DFT results

A vacant O site neighboring a substitutional Al impurity at the Ge site (Va_O–Al_Ge) in rutile GeO2 (charge 0, spin 1/2, about C2v symmetry, nucleus: Al with 5 O at 1.77 to 1.86 Å, part of the defect, 3.72 Å from the atom with the most spin) was studied in DD-PBE0 on HSE06 geometries (remark: this charge is never the stable one; the isotropic part lacks core polarization), where its isotropic ²⁷Al hyperfine coupling a equals 3.16 MHz and its axial ²⁷Al hyperfine coupling b (A∥ = a + 2b) equals 1.27 MHz.
Within PBEsol on rescaled r²SCAN geometries, (111) cleavage with Ga replacing Ir atoms at the fracture plane in Ir (Fm-3m) (gallium sheet concentration 3.91/nm², equivalent to 1 in every 4 primitive planar cells, neutral supercell, split at an interlayer distance of 2.22 Å) (remark: not checked against measurements) is found to have a change in the rigid work of separation per Ga atom (from the pure crystal's) of -0.51 eV, a peak traction (in rigid separation, estimated at r2SCAN's peak opening) of 40.9 GPa and a relative change in the peak traction (from the pure crystal's, estimated at r2SCAN's peak opening) of -8.6 %.
[ScBr(H2O)5]2+ in water (octahedral, spin multiplicity 1) was studied in B3LYP-D4/C-PCM with no outer waters, where its bond length from Sc to Br equals 2.558 Å, its shortest bond length from Sc to water equals 2.131 Å and its longest bond length from Sc to water equals 2.164 Å.
Within HSE06, a substitutional Si impurity at the La site neighboring a substitutional F impurity at the O site (Si_La–F_O) in A-La2O3 (charge +1, spin 1/2, on the O site with 6 La at a mean 2.73 Å, about C1 symmetry, nucleus: La with 7 O at 2.40 to 2.86 Å, 3.8 Å from the atom with the most spin) (remark: this charge is never the stable one; the cell is far too small for this state) is found to have a net spin on the atom (in its Voronoi cell) of 0.126 electrons, a net s spin on the atom (in its PAW sphere) of 0.001 electrons, a net p spin on the atom (in its PAW sphere) of 0.006 electrons, a net d spin on the atom (in its PAW sphere) of 0.047 electrons and a net f spin on the atom (in its PAW sphere) of 0.010 electrons.
Within r2SCAN, a substitutional Fe impurity at the Sc site (Fe_Sc) in AlSc (Pm-3m) (chemical-potential range limited by precipitation of the pure elements or by vacancies forming spontaneously, without other compounds as competing phases) (remark: not checked against measurements; may not be converged with the cell's size) is found to have a solution energy (Sc-rich, Fe from bulk Fe) of 1.45 eV and a solution energy (Al-rich, Fe from bulk Fe) of 0.46 eV.
Si3Ge (P-4m2) with O on 6.25% of the Ge sites (7.5×10²⁰ cm⁻³) (ordered alloy, periodic array of neutral dopants, at the undoped r2SCAN lattice, site symmetry mm2, no spin-orbit coupling) was studied in HSE06 on r²SCAN geometries (remark: not checked against measurements), where its shift on doping of the lowest level into which the valence band edge splits equals -0.178 eV, its spectral weight of the lowest level into which the valence band edge splits equals 76 %, its shift on doping of the second-lowest level into which the valence band edge splits equals 0.929 eV and its spectral weight of the second-lowest level into which the valence band edge splits equals 15 %.
Within DD-RSH-CAM, Ge on Al's site in Al4Sb3As (P-43m) (an ordered alloy) (remark: a lower state may be missing; a charge may not be stable; a further charge may be stable; this method missed its lab check) is found to have a lowest stable charge of -1 e.
A loss peak (mostly the N-H stretch of weakly hydrogen-bonded NH bonded to two Si) in the infrared difference spectrum (after less before, reacting groups only, field normal to the surface, 20 cm-1 line width) of the step N-H* + HfCl4 → N-HfCl3* + HCl on β-Si3N4(0001) with 6.0 NH2/nm² and 6.0 NH/nm² (A_cell = 1.5 nm²) was studied in r²SCAN+rVV10 (remark: not checked against measurements; the product may have lower forms), where its infrared intensity lost (per cell, as that of one line of the same height) equals 32 km/mol.
surface Co(CO)3(NO) splitting into Co(CO)3 and NO, all adsorbed, on Co/Si-terminated CoSi(100) precovered with 12.8 H per nm² (lateral cell area: 1.17 nm²) was studied in harmonic transition-state theory on r²SCAN+rVV10//rev-vdW-DF2 (remark: the same calculation in rev-vdW-DF2 missed its lab check on clean surfaces' barriers; the layer rearranges into a higher form than its reference, and a lower one may exist; an adsorbed state may be short-lived; it may split as it lands; only an estimate, as no saddle converged; the slab's lower magnetic state isn't used; may be too fast, as any rise to the separated fragments isn't counted; further bonds break past the saddle), where its log10 of the forward rate constant in s⁻¹ (200 °C) equals 3.3, its log10 of the forward rate constant in s⁻¹ (300 °C) equals 5.1 and its log10 of the forward rate constant in s⁻¹ (400 °C) equals 6.3.
Within r²SCAN+rVV10, an F atom (in F5W; bonded to W; accepting an H bond from N, accepting an H bond from O; one of 4 alike) of reacted WF6 (split into F5H2NW (with NH2 from the slab, on Hf and O) and F (on Hf)) on aminated (001)-oriented monoclinic HfO2 with surface densities of 3.8 nm⁻² for bridging NH2 and 3.8 nm⁻² for bridging OH (adsorbed at an areal density of 0.95/nm²) (remark: the surface is metastable, as it has a lower form; other products may be lower) is found to have a bond length F-W of 1.93 Å, a hydrogen-bond length from H to its acceptor (accepted from O) of 1.78 Å, a hydrogen-bond length from H to its acceptor (accepted from N) of 1.98 Å and a height above the adsorbate-free surface's top heavy atom of 1.6 Å.
The band of the C-H stretch of CH bonded to two C and Zr (5 modes per cell) at the reacting site after the step O-SiMe3* + ZrCp(NMe2)3 → O-Zr(C5H5)(NMe2)2* + SiMe3(NMe2) (earlier: SiMe3(NMe2) binds at O-H and loses NMe2 as HNMe2) on alpha-cristobalite SiO2 (101) surface carrying 4.9 × 10¹⁴ single silanols/cm² (A_cell = 1.6 nm²) was studied in r²SCAN+rVV10 (remark: such values missed their lab check in r2SCAN+rVV10; the product may have lower forms), where its harmonic wavenumber (intensity-weighted mean) equals 3228 cm-1, its anharmonic wavenumber (Morse estimate) equals 3103 cm-1 and its harmonic wavenumber with D in place of H equals 2401 cm-1.
The reaction La* + 3 Cl* + 2 H2(g) → La vacancy + LaH2Cl(g) + 2 HCl(g) at a top La atom (originally bonded to 8 Cl) on LaCl3(10-10) surface (A = 1.96 nm² per surface cell) was studied in RPBE//r²SCAN+rVV10 (remark: r2SCAN+rVV10 missed its lab check on which materials etch), where its overall reaction energy per atom removed equals 6.89 eV.
The ligand transfer F* + Al(CH3)3 → CH3* + AlF(CH3)2, which hands CH3 to a top Zn atom (originally bonded to 4 F and 1 O; already with 1 CH3 in place of as many F; already 4.5 Å from its original site) on fluorinated (10-10)-oriented wurtzite ZnO, fluorine areal density 11.9×10¹⁴ cm⁻² (A = 1.34 nm² per surface cell) was studied in RPBE//r²SCAN+rVV10 (remark: not checked against measurements; the surface is metastable, as it has a lower form), where its energy of the most strongly bound state found (relative to the separated reactants) equals -1.14 eV and its reaction energy (from the most strongly bound state found to the separated products) equals 0.86 eV.
A surface Ta atom (bonded to 3 N, and to 2 O and C of the adsorbate; 0.1 Å above the adsorbate-free surface's top heavy atom) beside reacted HCOOH (split into CH2O (on Ta) and O (on Ta)) on bare θ-TaN(0001), ending in Ta (adsorbed at an areal density of 1.12/nm²) was studied in r²SCAN+rVV10 (remark: the surface is metastable, as it has a lower form; other products may be lower), where its bond length Ta-N equals 2.27 Å, its shortest bond length Ta-O (to the adsorbate) equals 2.14 Å, its longest bond length Ta-O (to the adsorbate) equals 2.31 Å and its bond length Ta-C (to the adsorbate) equals 2.28 Å.
Within RPBE, Cu substituting for Ni at the Si-terminated NiSi2(111)/Ti-terminated TiN(111) coincidence interface (one solute atom per 0.88 nm², with TiN strained -2.8% and -2.8% to fit a 7:12 surface-cell match at 10.9° rotation) (remark: the same calculation in r2SCAN missed its lab check; an idealized interface, with no sites tried inside the TiN; the conductor would break within itself first) is found to have a Rice-Wang change in the work of separation per solute atom (negative if embrittling) (solute on the NiSi2 fracture surface) of 0.26 eV.
Dissolved Ge in IrO2 (P42/mnm) (rich limits set by the pure elements or spontaneous vacancies, ignoring other compounds) was studied in PBEsol on r²SCAN geometries (remark: not checked against measurements), where its equilibrium activation energy of diffusion as an interstitial, from its most stable site (Ir-rich) equals 6.81 eV and its equilibrium activation energy of diffusion as an interstitial, from its most stable site (O-rich) equals 9.46 eV.
Within r²SCAN+rVV10, polar orthorhombic (Pca21) ZrO2 (clamped to the polar phase's (101) plane at +3% biaxial strain, in its own lowest orientation) (remark: not checked against measurements) is found to have an energy relative to the polar Pca21 film of 0.0 meV per formula unit.
Within LAK on r²SCAN geometries, an O atom (bonded to 2 In and 1 Zn; 2.89 Å from the defect) at an O vacancy holding one H (charge +1; as H on metal; the missing O was bonded to 3 In and 1 Zn; nearest metals In at 2.1 Å, In at 2.2 Å, Zn at 2.2 Å, In at 2.4 Å and Ga at 2.9 Å) in amorphous In-Ga-Zn-O (In:Ga:Zn = 3:1:1) (remark: such values missed their lab check; a learned potential made the glass) is found to have a quadrupole coupling C_Q of ¹⁷O of 5.20 MHz.
Within optB88-vdW//rev-vdW-DF2, the reaction CoCp(CO)2* → Co(CO)2* + (Cp)* on Co(0001) (remark: the same calculation in rev-vdW-DF2 missed its lab check; the path may rise further; only an estimate, as no saddle converged) is found to have an activation barrier from the adsorbed reactant of 1.28 eV and an energy of the transition state relative to the gas-phase reactant of -1.18 eV.
an unsupported (100) thin film of β-phase (C2/m) Ga2O3 with a thickness of 6 cation layers (12.2 × 3.0 × 5.8 Å cell setting, 2×1 lateral supercell, uptake of 5 H2O per 35 Å² of each surface) was studied in r²SCAN on r²SCAN+rVV10 geometries (remark: not checked against measurements), where its energy relative to the bulk β (C2/m) phase and free H2O at 0 K equals -168.8 meV per cation.
Within PBEsol on HSE06 geometries, interstitial O (charge +1; spin moment 1 μB; 5.5 Å into the amorphous InGaZnO4 from the interface; nearest its centre are O at 0.0 Å, O at 1.3 Å and Ga at 2.0 Å) in a stack of amorphous Al2O3 on an amorphous InGaZnO4 substrate (remark: atoms' shifts narrowly missed their lab check; one small model of the interface; includes a wider rearrangement of the stack) is found to have an initial-state Zn 2p binding-energy shift caused by the defect (one atom 3.0 Å from the defect's centre) of 0.44 eV, an initial-state O 1s binding-energy shift caused by the defect (one atom 3.1 Å from the defect's centre) of 0.35 eV, an initial-state Zn 2p binding-energy shift caused by the defect (one atom 3.1 Å from the defect's centre) of 0.21 eV, an initial-state O 1s binding-energy shift caused by the defect (one atom 3.2 Å from the defect's centre, the lower in value of 2 sorts there) of 0.08 eV, an initial-state O 1s binding-energy shift caused by the defect (mean over 2 atoms 3.2 Å from the defect's centre, the higher in value of 2 sorts there) of 0.24 eV and an initial-state Zn 2p binding-energy shift caused by the defect (one atom 3.2 Å from the defect's centre) of 0.33 eV.
An O atom (bonded to 1 In and 2 Ga; 2.80 Å from the defect) at interstitial H (charge -1; as H on metal; nearest metals In at 1.8 Å, In at 3.0 Å, Ga at 3.1 Å, Ga at 3.2 Å and Ga at 3.2 Å) in amorphous In-Ga-Zn-O (In:Ga:Zn = 1:4:1) was studied in r2SCAN (remark: such values missed their lab check; a learned potential made the glass; usually not the lowest form at this charge; includes a lasting rearrangement of the glass), where its quadrupole coupling C_Q of ¹⁷O equals 5.78 MHz and its field-gradient asymmetry η equals 0.30.
A surface Ru atom (bonded to 9 Ru, and to C of the adsorbate; level with the adsorbate-free surface's top heavy atom) beside the adsorbed product of the step Ru(EtCp)2 → Ru(EtCp)* + EtCp* on clean Ru(0001) (adsorbed at an areal density of 0.99/nm²) was studied in r²SCAN+rVV10 (remark: the product may have lower forms), where its shortest bond length Ru-Ru equals 2.57 Å, its longest bond length Ru-Ru equals 2.75 Å and its bond length Ru-C (to the adsorbate) equals 2.16 Å.
An O atom (bonded to 2 In and 1 Ga; 2.96 Å from the defect) at interstitial H (charge -1; as a hydroxyl; nearest metals Ga at 2.4 Å, Ga at 2.4 Å, Ga at 2.5 Å, Ga at 2.7 Å and In at 2.9 Å) in amorphous In-Ga mixed oxide with a molar In-to-Ga ratio of 1:2 was studied in r2SCAN (remark: such values missed their lab check; a learned potential made the glass; metals trap two of the electrons, and in HSE06 such forms are almost never as stable as charge +1; includes a lasting rearrangement of the glass), where its quadrupole coupling C_Q of ¹⁷O equals 5.63 MHz and its field-gradient asymmetry η equals 0.32.
Be on Al's site next to C on N's site in wurtzite AlN (P63mc) (charge +1, spin 1/2, about Cs symmetry, nucleus: Be with 3 N at 1.68 to 1.71 Å and 1 C at 1.85 Å, part of the defect, 1.85 Å from the atom with the most spin) was studied in PBEsol on HSE06 geometries (remark: this charge is never the stable one), where its isotropic ⁹Be hyperfine coupling a equals 1.32 MHz, its axial ⁹Be hyperfine coupling b (A∥ = a + 2b) equals -0.58 MHz, its quadrupole coupling eQVzz/h of ⁹Be equals 1.02 MHz and its net spin on the atom (in its Voronoi cell) equals -0.002 electrons.
The reaction O-H* + Zr(NMe2)4 → O-Zr(NMe2)3* + HNMe2 (first ligand exchange) on hydroxylated bixbyite In2O3(111), with 3.4 bridging OH per nm² (1.78 nm² cell) was studied in r²SCAN+rVV10, where its length of the new Zr-O bond in the product equals 2.19 Å.
The recoil ejection of H from the surface of clean Si(100)-p(2×2) (buckled dimers) + 3.4 HCl/nm² (outward normal impulse on the hydrogen atom, bound to 1 surface silicon atom and recessed 0.52 Å from the highest atom, recoil energy 3.722 eV, one trajectory in a 1.18 nm² cell at 0 K) was studied in r²SCAN molecular dynamics, where its rise of the H (at 2.13 fs) equals 0.53 Å, its rise of the H (at 4.94 fs) equals 1.05 Å, its rise of the H (at 9.17 fs) equals 1.56 Å and its rise of the H (at 15.22 fs) equals 2.05 Å.
An O atom (in H2O; bonded to 2 H, and to Al of the surface; donating 2 H bonds to O) of reacted OH (turned into H2O (with H from the slab, on Al)) on amorphous Al2O3 with 7.2 OH per nm² (coverage 0.90 per nm²) was studied in HSE06 ΔSCF on r²SCAN+rVV10 geometries (remark: its lab check passed, but had no case like this; one small patch, and a learned potential made the glass; the surface is metastable, as it has a lower form; other products may be lower), where its core-level O 1s binding energy (from the vacuum level of the adsorbate-free surface, calibrated to one measured line) equals 538.00 eV and its core-level O 1s binding-energy shift (relative to the substrate's own line) equals 2.01 eV.
Within r2SCAN, a substitutional Zn impurity at the Ga site neighboring a substitutional Si impurity at the Ga site (Zn_Ga–Si_Ga) in GaN (charge 0, C1 symmetry, local vibrational mode: the 8th highest of 8, in a phonon gap) (remark: its lab check passed, but had no case like this) is found to have a harmonic wavenumber of 380 cm-1 and a harmonic wavenumber (³⁰Si in place of ²⁸Si at the defect's Si) of 375 cm-1.
Within PBEsol on rescaled r²SCAN geometries, a freestanding 1.19 nm thick membrane with (001) surface orientation, made of Mo2N (I41/amd) (18-atomic-layer film, 300 K, current along whichever in-plane ⟨100⟩ axis conducts more) (remark: not checked against measurements) is found to have a ballistic conductance per width (Fermi level shifted by -0.2 eV) of 12.1 G₀/nm, a ballistic conductance per width (Fermi level shifted by -0.1 eV) of 11.7 G₀/nm, a ballistic conductance per width (Fermi level shifted by +0.1 eV) of 10.6 G₀/nm and a ballistic conductance per width (Fermi level shifted by +0.2 eV) of 11.2 G₀/nm.
the first intermediate in the aqueous cleavage of the Si-N bond of Si(NH2)2-NH in the ring Si(NH2)2NH(SiH2NH) (a cluster model of silicon nitride) by water (helped by H3PO4) (3 further explicit waters, etchant at 1 mol/L, associative path; at this point: adduct) was studied in B3LYP-D4/C-PCM, where its Si-O distance (new bond) equals 1.922 Å.
GB diffusion of As in the Σ5 (210)[001] symmetric tilt GB of fcc Rh was studied in r2SCAN (remark: this method missed its lab check), where its segregation energy from its most stable site in bulk Rh (negative if bound) equals -1.28 eV.